First-principles data

Crystal & System & Functional & Remark & 0 K thermochemical limit for the reaction [eV] \\
\hline
gas-phase dissociative electron attachment e⁻ + AlBr3(NHMe2) → AlBr3⁻ + HNMe2 & - & ωB97M-V//ωB97X-D3(BJ) & not checked against measurements & 0.39 \\
reaction AlH(NH2)2(g) + e⁻ → AlH(NH2)⁻(g) + NH2(g) & - & r2SCAN-D4//ωB97X-D3(BJ) & not checked against measurements & 3.54 \\
reaction Co(CO)(NO)(PF3)(g) + e⁻ → Co(CO)(PF3)⁻(g) + NO(g) & - & B2GP-PLYP-D3(BJ)//ωB97X-D3(BJ) & not checked against measurements; a ground state's spin is unsure & 0.90 \\
gas-phase dissociative electron attachment e⁻ + AlMeI → AlMe + I⁻ & - & ωB97M-V//ωB97X-D3(BJ) & not checked against measurements & -0.95 \\
the gas-phase ion-pair formation e⁻ + IrCp(CO)(N2) → IrCp(N2)⁻ + CO⁺ + e⁻ & - & B2GP-PLYP-D3(BJ)//ωB97X-D3(BJ) & not checked against measurements & 15.58 \\
the gas-phase dissociative ionization e⁻ + BH3(thf) → BH2(thf)⁺ + H + 2 e⁻ & thf: tetrahydrofuran & r2SCAN-D4//ωB97X-D3(BJ) & not checked against measurements & 8.95 \\
electron ionization of gaseous GeH2(OH2) with neutral loss of GeH2 to leave H2O⁺ and 2 free electrons & - & ωB97M-V//ωB97X-D3(BJ) & not checked against measurements & 12.96 \\
the gas-phase dissociative electron attachment e⁻ + SnH3F → SnH2F + H⁻ & - & CCSD(T)//ωB97X-D3(BJ) & not checked against measurements & 2.49 \\
gas-phase dissociative ionization e⁻ + SnH(OMe)3 → SnH(OMe)2 + OCH3⁺ (rearranged) + 2 e⁻ & - & ωB97M-V//ωB97X-D3(BJ) & not checked against measurements & 10.40 \\
the gas-phase dissociative ionization e⁻ + GaMe(OMe) → GaMe + OCH3⁺ (rearranged) + 2 e⁻ & - & ωB97M-V//ωB97X-D3(BJ) & not checked against measurements & 9.37 \\
gas-phase dissociative electron attachment e⁻ + HfCp(NMe2)3 → Hf(NMe2)3 + Cp⁻ & - & B2GP-PLYP-D3(BJ)//ωB97X-D3(BJ) & not checked against measurements & 2.68 \\
gas-phase DEA pathway from WCl(OH) to the fragment anion OH⁻ and its neutral counterpart WCl & - & B2GP-PLYP-D3(BJ)//ωB97X-D3(BJ) & not checked against measurements; a ground state's spin is unsure & 3.53 \\